Simulation summary

| Formula | Space group | Case | Theory | Result | experiment |
|---|---|---|---|---|---|
| AgS2TaO7 | Cmcm | - | r2SCAN+D3(BJ) | optical absorption threshold at 10 per micron 4.176 eV; reflectivity at 589 nm 12.51 %; index of refraction at 589 nm 2.094; k (589 nm) 0.000; index of refraction at 193 nm 1.885; k (193 nm) 1.083 | - |
| zinc aluminum bismuth oxide (Zn2AlBiO6) | R3 | - | DFT (r2SCAN) | optical absorption threshold at 10 per micron 2.398 eV; reflectivity at 589 nm 20.42 %; index of refraction at 589 nm 2.614; k (589 nm) 0.279; index of refraction at 193 nm 2.058; k (193 nm) 0.655 | - |
| Pb2ZnGe2O7 | P-421m | - | hybrid DFT (HSE06) | optical absorption threshold at 10 per micron 4.917 eV; reflectivity at 589 nm 11.08 %; index of refraction at 589 nm 1.998; k (589 nm) 0.000; index of refraction at 193 nm 2.321; k (193 nm) 0.816 | - |
| BeZnSi2As4 | I-42m | - | hybrid DFT (HSE06) | optical absorption threshold at 10 per micron 2.650 eV; reflectivity at 589 nm 31.03 %; index of refraction at 589 nm 3.503; k (589 nm) 0.198; index of refraction at 193 nm 1.897; k (193 nm) 2.941 | - |
| W3MoO12 | I4mm | - | DFT-PBEsol | optical absorption threshold at 10 per micron 1.827 eV; index of refraction at 193 nm 1.511 | - |
| NaNCO | Pm | - | hybrid DFT (HSE06) | optical absorption threshold at 10 per micron 6.485 eV; reflectivity at 589 nm 6.236 %; index of refraction at 589 nm 1.666; k (589 nm) 0.000; index of refraction at 193 nm 2.498; k (193 nm) 0.092 | - |
| CaNbVO6 | Cm | - | hybrid DFT (HSE06) | optical absorption threshold at 10 per micron 4.195 eV; reflectivity at 589 nm 13.72 %; index of refraction at 589 nm 2.176; k (589 nm) 0.000; index of refraction at 193 nm 2.621; k (193 nm) 0.779 | - |
| Hf2SnS4Se2 | P3m1 | (0001) in-plane biaxial strain of +0.75% | rev-vdW-DF2 | optical absorption threshold at 10 per micron 1.754 eV; reflectivity at 589 nm 40.16 %; index of refraction at 589 nm 4.058; k (589 nm) 1.243; index of refraction at 193 nm 1.877; k (193 nm) 2.487 | - |
| ilmenite-type calcium metastannate | - | - | M08-SO | optical absorption threshold at 10 per micron 7.838 eV; reflectivity at 589 nm 6.752 %; index of refraction at 589 nm 1.702; k (589 nm) 0.000; index of refraction at 193 nm 1.876; k (193 nm) 0.000 | - |
| dimagnesium silicate | P-3m1 | -2.25% [1-100] uniaxial strain | DFT-PBEsol | optical absorption threshold at 10 per micron 5.968 eV; reflectivity at 589 nm 7.293 %; index of refraction at 589 nm 1.740; k (589 nm) 0.000; index of refraction at 193 nm 2.004; k (193 nm) 0.191 | unstrained Mg2SiO4 (forsterite, Pnma): refractive index = 1.63 (at 589 nm, single value) |
| Ac2HfN2Te2 | I4/mmm | - | revPBE0 | optical absorption threshold at 10 per micron 2.992 eV; reflectivity at 589 nm 25.31 %; index of refraction at 589 nm 3.025; k (589 nm) 0.001; index of refraction at 193 nm 2.933; k (193 nm) 2.025 | - |
| CaTeF6 | C2/m | - | hybrid DFT (HSE06) | optical absorption threshold at 10 per micron 5.841 eV; reflectivity at 589 nm 4.395 %; index of refraction at 589 nm 1.530; k (589 nm) 0.000; index of refraction at 193 nm 2.050; k (193 nm) 1.780 | - |